{"formula": "Y-substituted Pbca ZrO2 (antipolar orthorhombic), Y/(all cations) = 6.25%, compensating O vacancy site fraction = 1.56%", "case": "epitaxially strained to the (001) plane of the polar phase at -1% biaxial strain, in its own lowest-energy orientation, single Zr30Y2O63 SQS", "xc": "DFT (PBEsol)", "remark": "not checked against measurements", "shortest edge of the pseudocubic cell [Å]": 5.015, "middle edge of the pseudocubic cell [Å]": 5.125, "longest edge of the pseudocubic cell [Å]": 5.213}
{"formula": "bixbyite O3Sc2", "case": "fluorine-vacancy pair (F_O–V_O), lowest-energy configuration for each charge state", "xc": "DD-r2SCAN", "remark": "not checked against measurements", "relaxation volume (charge +1, Fermi level at the valence band top) [Å³]": 1.0, "relaxation volume (charge +1, Fermi level at the conduction band bottom) [Å³]": 2.3, "slope of the formation energy with tensile biaxial strain in the (001) plane (charge +1, Fermi level at the valence band top, minimum over orientations) [meV/%]": -24, "slope of the formation energy with tensile biaxial strain in the (001) plane (charge +1, Fermi level at the valence band top, maximum over orientations) [meV/%]": 4, "slope of the formation energy with tensile strain under uniaxial stress along [110] (charge +1, Fermi level at the valence band top, minimum over orientations) [meV/%]": -20, "slope of the formation energy with tensile strain under uniaxial stress along [110] (charge +1, Fermi level at the valence band top, maximum over orientations) [meV/%]": 5}
{"formula": "the gas-phase oxidative addition Ir(MeCp) + CH4 → IrH(MeCp)(CH3)", "xc": "r2SCAN-D4//ωB97X-D3(BJ)", "remark": "the same calculation in ωB97M-V missed its lab check on transition metals' reaction enthalpies; strong spin-orbit coupling is left out", "reaction enthalpy at 298 K [kJ/mol]": -218.4}
{"formula": "reaction ZrCl4* + H* → ZrCl3* + HCl* on Si-terminated ZrSi2(021) (axes c < a < b)", "xc": "rev-vdW-DF2", "remark": "the saddle is mainly another motion than the bond's breaking", "Zr-Cl distance in the transition state (breaking bond) [Å]": 2.88, "Cl-H distance in the transition state (forming bond) [Å]": 1.37, "magnitude of the transition state's imaginary frequency (rigid slab) [cm-1]": 151, "net Bader charge on the adsorbate in the transition state [e]": -0.12, "zero-point correction to the forward barrier [eV]": -0.05}
{"formula": "gas-phase dissociative ionization e⁻ + InCl(OMe) → InCl + OCH3⁺ (rearranged) + 2 e⁻", "xc": "PBE0-D3(BJ)//ωB97X-D3(BJ)", "remark": "not checked against measurements", "thermochemical threshold energy at 0 K [eV]": 8.32}
{"formula": "pristine (100) surface of TiN", "case": "bis(ethylbenzene)molybdenum adsorbed, A = 1.16 nm² per cell", "xc": "transition-state theory on optB88-vdW//r2SCAN+rVV10", "remark": "not checked against measurements; a structure isn't fully relaxed", "Arrhenius activation energy of molecular desorption (250 °C) [eV]": 1.24, "log10 of the rate constant of molecular desorption in s⁻¹ (150 °C)": 3.3, "log10 of the rate constant of molecular desorption in s⁻¹ (250 °C)": 6.1, "log10 of the rate constant of molecular desorption in s⁻¹ (350 °C)": 8.0, "log10 of the rate constant of molecular desorption in s⁻¹ (450 °C)": 9.3}
{"formula": "a-InGaZnO4 cooled at a rate of 3 × 10¹² K/s", "case": "O atom (bonded to 3 In and 1 Ga at 2.02 to 2.29 Å), undefected host, quenched structure no. 8", "xc": "HSE06 on r2SCAN geometries", "remark": "such values missed their lab check; a learned potential made the glass", "quadrupole coupling C_Q of ¹⁷O [MHz]": 3.33}
{"formula": "clean Pt(111) surface", "case": "one impact of a neutral 4 eV Xe atom, incidence angle 45° from the surface normal, impact parameters 0.92 and 1.05 Å to two top-layer Pt atoms, slab at 0 K, at peak force on the projectile", "xc": "r2SCAN molecular dynamics", "remark": "one trajectory, not a mean", "force on the projectile [eV/Å]": 8.4, "distance from the projectile to the nearest Pt atom [Å]": 2.24, "depth of the projectile (below the host's highest atom, negative above it) [Å]": -2.06, "kinetic energy of the projectile [eV]": 1.50}
{"formula": "Ru(acac)(CO)2 adsorbed on Al-terminated RuAl(100)", "case": "acac: acetylacetonate", "xc": "RPBE//rev-vdW-DF2", "remark": "the same calculation in rev-vdW-DF2 missed its lab check", "formation energy (against Ru(s), CH4(g), H2O(g) and H2(g)) [eV]": 7.81}
{"formula": "BH_ads → B_ads + H_ads on the (0001) surface of ruthenium", "xc": "harmonic transition-state theory on r2SCAN+rVV10//rev-vdW-DF2", "remark": "the same calculation in rev-vdW-DF2 missed its lab check on barriers", "log10 of the forward rate constant in s⁻¹ (200 °C)": 11.2, "log10 of the forward rate constant in s⁻¹ (300 °C)": 11.5, "log10 of the forward rate constant in s⁻¹ (400 °C)": 11.7, "log10 of the backward rate constant in s⁻¹ (300 °C, per site at unit coverages)": 9.9}
{"formula": "the gas-phase dissociation HfS → Hf + S", "xc": "r2SCAN-D4//ωB97X-D3(BJ)", "remark": "not checked against measurements; includes a large, rough spin-orbit shift; an atom's spin-orbit lowering may be too small", "bond dissociation energy at 0 K [eV]": 5.85}
{"formula": "gas-phase dissociative electron attachment e⁻ + SiMe3(iBu) → SiMe2(iBu) + CH3⁻", "xc": "B2GP-PLYP-D3(BJ)//ωB97X-D3(BJ)", "remark": "not checked against measurements", "thermochemical threshold energy at 0 K [eV]": 3.86}
{"formula": "amorphous Ga2O3", "case": "Ga atom (neighbours O at 1.83, 1.84 and 1.85 Å; H at 1.61 Å; nearest metal Ga at 2.91 Å; 1.61 Å from the defect) at an O vacancy holding one H (charge +1; as H on metal; the missing O was bonded to 3 Ga; nearest metals Ga at 1.7 Å, Ga at 1.9 Å, Ga at 2.1 Å, Ga at 3.3 Å and Ga at 3.4 Å)", "xc": "HSE06 on r2SCAN geometries", "remark": "such values missed their lab check; a learned potential made the glass", "quadrupole coupling C_Q of ⁷¹Ga [MHz]": 7.1, "field-gradient asymmetry η": 0.48}
{"formula": "3C-CSi", "case": "interstitial iron atom, at the lowest point of the migration energy curve", "xc": "hybrid DFT (HSE06)", "remark": "not checked against measurements", "lowest principal value of the elastic dipole (positive if it expands the crystal) (charge 0) [eV]": 11.9, "middle principal value of the elastic dipole (positive if it expands the crystal) (charge 0) [eV]": 14.9, "highest principal value of the elastic dipole (positive if it expands the crystal) (charge 0) [eV]": 14.9}
{"formula": "amorphous In-Ga-Zn oxide (In:Ga:Zn = 2:2:1)", "case": "Ga atom (bonded to 5 O; 2.88 Å from the defect) at interstitial H (charge -1; as a hydroxyl; nearest metals Ga at 2.3 Å, In at 2.7 Å, Ga at 2.9 Å, In at 2.9 Å and Ga at 2.9 Å)", "xc": "DFT (r2SCAN)", "remark": "not checked against measurements; a learned potential made the glass; metals trap two of the electrons, and in HSE06 such forms are almost never as stable as charge +1; without the cell's charged background, about 0.2 eV higher per unit of positive charge; with the core hole its sign may differ", "initial-state Ga 1s binding-energy shift (relative to its element's mean in the defect-free film) [eV]": -0.21, "initial-state Ga 1s binding-energy shift (relative to the same atom without the defect) [eV]": 0.09}
{"formula": "reaction GaBr2I(g) → GaBr2(g) + I(g)", "xc": "r2SCAN-D4//ωB97X-D3(BJ)", "remark": "not checked against measurements", "bond dissociation energy at 0 K [eV]": 2.81}
{"formula": "otherwise H-covered Si(001) with a (2×1) reconstruction", "case": "reaction Si2H6(g) → SiH3* + SiH3* (dissociative adsorption) at the two atoms of one dimer (bare Si and bare Si), A = 2.36 nm² per surface cell", "xc": "transition-state theory on HSE06-D3(BJ)//r2SCAN+rVV10 with a ωB97M-V cluster correction", "remark": "r2SCAN+rVV10 missed its lab check on barriers", "log10 of the rate constant of crossing the barrier in s⁻¹ (from the adsorbed state, 800 °C)": 9.6, "log10 of the rate constant of crossing the barrier in s⁻¹ (from the adsorbed state, 1000 °C)": 10.1}
{"formula": "a-In–Ga–Zn–O with cation ratio In:Ga:Zn = 5:1:3", "case": "In atom (bonded to 5 O at 2.04 to 2.38 Å), undefected host, quenched structure no. 2", "xc": "LAK on r2SCAN geometries", "remark": "such values missed their lab check, which had only other elements; a learned potential made the glass", "quadrupole coupling C_Q of ¹¹⁵In [MHz]": -380}
{"formula": "amorphous AlF3", "case": "top Al atom (originally bonded to 5 F) carrying 3 C2H5 (the surface has 3 F fewer), 1.39 nm² cell", "xc": "r2SCAN+rVV10", "remark": "a state may be metastable; one site of one small amorphous model", "Bader charge of the Al atom [e]": 2.41, "total Bader charge of the ligands [e]": -2.23, "outward displacement of the Al atom [Å]": 0.44, "length of the Al atom's shortest bond to the surface [Å]": 1.81, "number of the Al atom's remaining bonds to the surface": 1}
{"formula": "α-Al2O3", "sg": "R-3c, no. 167", "case": "carbon-gallium pair (C_O–Ga_Al), charge state -1, C1 symmetry", "xc": "RPBE at r2SCAN's lattice", "bond length C-Ga (at the defect) [Å]": 1.849}
{"formula": "O(2×1)/Mo(110) with threefold-hollow adsorption at θ_O = 0.5", "case": "C atom (bonded to H, N and 2 C; one of 2 alike) of intact adsorbed SiH3(NiPr2), coverage 0.89 × 10¹⁴ cm⁻²", "xc": "PBEsol ΔSCF on r2SCAN+rVV10 geometries", "remark": "not checked against measurements; at best metastable, as a reacted form is lower; the hole is probably overscreened in this small cell", "core-level C 1s binding-energy shift (relative to C bonded to H, N and 2 C in gaseous SiH3(NiPr2), after adding the adsorbate-free surface's work function) [eV]": -0.16}
{"formula": "gas-phase reaction e + Ga(SH)3 → SH⁺ + Ga(SH)2 + 2e", "xc": "PBE0-D3(BJ)//ωB97X-D3(BJ)", "remark": "not checked against measurements", "thermochemical threshold energy at 0 K [eV]": 13.76}
{"formula": "one Au atom on free-standing monolayer 1H-TaS2 with O in place of one S of the upper face", "xc": "rev-vdW-DF2", "remark": "the same calculation in r2SCAN+rVV10 missed its lab check", "binding energy (at its deepest site, against the free atom, positive if bound) [eV]": 1.78, "energy relative to the free atom (at the transition state for passing through) [eV]": 1.16, "energy relative to bulk Au (at its deepest site) [eV]": 1.59, "energy relative to bulk Au (at the transition state for passing through) [eV]": 4.53, "energy relative to an adatom on the pristine sheet (at its deepest site) [eV]": -0.01, "energy relative to an adatom on the pristine sheet (at the transition state for passing through) [eV]": 2.93}
{"formula": "hydroxylated (-111)-oriented monoclinic HfO2 surface with 2.3 × 10¹⁴ terminal and 2.3 × 10¹⁴ bridging OH per cm²", "case": "band of the antisymmetric C-H stretch of CH3 bonded to Si (6 modes per cell) at the reacting site after the step O-H* + SiMe3Cl → O-SiMe3* + HCl, in-plane cell area of 1.3 nm²", "xc": "DFT (PBEsol)", "remark": "not checked against measurements; the product may have lower forms", "infrared intensity (per cell, field normal to the surface) [km/mol]": 10}